Task: estimate the r2SCAN+rVV10 result for a Mg(0001) (P6₃/mmc)/Be₂C(111) (Fm3̄m) stack (remark: this method failed a lab check: work of separation).
Answer: separation work 1.09 J/m^2

Task: estimate the r2SCAN+rVV10 result for a WSe₂(0001) (P6₃/mmc)/Li₂Se(111) (Fm3̄m) stack.
Answer: separation work 0.297 J/m^2, shortest distance across the interface 2.96 Å and interfacial dipole energy 0.0698 eV

Task: estimate the r2SCAN+rVV10 result for a La₂BiO₂(101) (I4/mmm)/ZrW₂(100) (Fd3̄m) stack.
Answer: separation work 2.76 J/m^2, shortest distance across the interface 2.11 Å and ΔΦ (La₂BiO₂ relative to ZrW₂) -0.565 eV

Task: estimate the r2SCAN+rVV10 result for a CaGa₄O₇(110) (C2/c)/NaLuS₂(101̄4) (R3̄m) stack.
Answer: separation work 1.44 J/m^2, shortest distance across the interface 2.05 Å and interfacial dipole energy 0.251 eV

Q: What does r2SCAN+rVV10 give for Cu(111) on SiO2(100) (rutile structure) (remark: this method failed a lab check: a work of adhesion's change between two substrates)?
A: The ideal work of separation (W_sep) is 0.370 J/m^2, the adhesion energy W_ad (capped at twice the metal's surface energy) is 0.370 J/m^2 and the Young's contact angle is 143 °.
In experiments on Cu on SiO2, the work of adhesion is 0.474 J/m² (1423 K, liquid metal, in high vacuum, sessile drop).

Task: estimate the r2SCAN+rVV10 result for I41/amd BaCu2O2(101) on C2/c Ba2ZnO3(001).
Answer: separation work 1.73 J/m^2, shortest distance across the interface 1.90 Å and interfacial dipole energy -0.676 eV

Task: estimate the r2SCAN+rVV10 result for a Na(100) (Im3̄m)/TmMg(100) (Pm3̄m) stack.
Answer: separation work 0.865 J/m^2, shortest distance across the interface 3.56 Å and ΔΦ (Na relative to TmMg) -0.481 eV

Q: What does r2SCAN+rVV10 give for a Sn(100) (I4₁/amd)/Rh₂P(100) (Fm3̄m) stack, coincidence cell 3?
A: The separation work is 3.61 J/m^2, the shortest distance across the interface is 2.60 Å and the ΔΦ (Sn relative to Rh₂P) is -0.667 eV.

Q: What does r2SCAN+rVV10 give for a Sr₃P₄(100) (Fdd2)/MoSe₂(0001) (P6₃/mmc) stack?
A: The separation work is 0.223 J/m^2, the shortest distance across the interface is 3.24 Å and the interfacial dipole energy is -0.375 eV.

Task: estimate the r2SCAN+rVV10 result for P63/mmc Mg(0001) on Fm-3m Co2FeAl(110), fit 2.
Answer: separation work 2.38 J/m^2, shortest distance across the interface 2.48 Å and ΔΦ (Mg relative to Co₂FeAl) -1.01 eV

Task: estimate the r2SCAN+rVV10 result for a CdAs₂O₆(101̄1) (P3̄1m)/MoTe₂(0001) (P6₃/mmc) stack.
Answer: separation work 0.376 J/m^2, shortest distance across the interface 3.11 Å and interfacial dipole energy 0.628 eV

Task: estimate the r2SCAN+rVV10 result for a Hf₂Ge(112) (I4/mcm)/LaGaO₃(110) (Pnma) stack (remark: this method failed a lab check: work of separation).
Answer: separation work 2.98 J/m^2